Computed values

When body-centered cubic lithium is calculated with HISS, the calculated E$_g$ is 0.0 eV. When it is measured, the band gap is 0 eV (bcc, a metal, no gap).